Simulation summary

famatinite-type In$_3$GaAs$_4$ was studied in BEEF-vdW, where its single-crystal elastic constant C44 equals 35.20 GPa, its ν$_H$ equals 0.264, its calculated Vickers hardness (empirical relation) equals 4.061 GPa, its v$_L$ (polycrystal) equals 4.023 km/s, its speed of sound (shear waves, polycrystal) equals 2.278 km/s and its θ$_D$ from the mean sound velocity equals 246.7 K. Within MACE-MPA-0 (machine-learned potential), tetragonal LaCu$_2$Ga$_2$ [P4/nmm, tetragonal] (on the lattice of SrCu2Ga2) is found to have a single-crystal elastic constant C44 of 35.73 GPa, a ν$_H$ of 0.303, a v$_L$ (polycrystal) of 3.841 km/s, a speed of sound (shear waves, polycrystal) of 2.040 km/s and a θ$_D$ from the mean sound velocity of 252.6 K. Within PET-OMAD-S (machine-learned potential), tetragonal Mg$_6$InAl [P4/mmm, tetragonal] is found to have a single-crystal elastic constant C44 of 23.29 GPa, a ν$_H$ of 0.279, a v$_L$ (polycrystal) of 4.938 km/s, a speed of sound (shear waves, polycrystal) of 2.736 km/s and a θ$_D$ from the mean sound velocity of 327.6 K. Within MEAM (force field), tetragonal FeCo$_{15}$Ni$_4$ [P4/mmm, tetragonal] is found to have a single-crystal elastic constant C44 of 116.9 GPa, a ν$_H$ of 0.304, a v$_L$ (polycrystal) of 6.177 km/s, a speed of sound (shear waves, polycrystal) of 3.275 km/s and a θ$_D$ from the mean sound velocity of 488.9 K. Within SevenNet-0 (machine-learned potential), Hf3Si4C7 [R3m] is found to have a single-crystal elastic constant C44 of 32.42 GPa, a ν$_H$ of 0.357, a v$_L$ (polycrystal) of 6.299 km/s, a speed of sound (shear waves, polycrystal) of 2.973 km/s and a θ$_D$ from the mean sound velocity of 427.8 K. Within MACE-MPA-0 (machine-learned potential), rhombohedral Ga$_7$NP$_6$ [R3m, rhombohedral] is found to have a single-crystal elastic constant C44 of 36.37 GPa, a ν$_H$ of 0.295, a calculated Vickers hardness (empirical relation) of 5.710 GPa, a v$_L$ (polycrystal) of 5.583 km/s, a speed of sound (shear waves, polycrystal) of 3.010 km/s and a θ$_D$ from the mean sound velocity of 371.4 K. Within DFT-r2SCAN, cubic TaMo$_3$ [Fm$\bar{3}$m, cubic] is found to have a single-crystal elastic constant C44 of 90.14 GPa, a ν$_H$ of 0.312, a v$_L$ (polycrystal) of 5.809 km/s, a speed of sound (shear waves, polycrystal) of 3.037 km/s and a θ$_D$ from the mean sound velocity of 399.9 K. Within MACE-MPA-0 (machine-learned potential), InB3P4 [P-4m2] is found to have a single-crystal elastic constant C44 of 33.39 GPa, a ν$_H$ of 0.329, a calculated Vickers hardness (empirical relation) of 6.268 GPa, a v$_L$ (polycrystal) of 6.456 km/s, a speed of sound (shear waves, polycrystal) of 3.258 km/s and a θ$_D$ from the mean sound velocity of 447.1 K.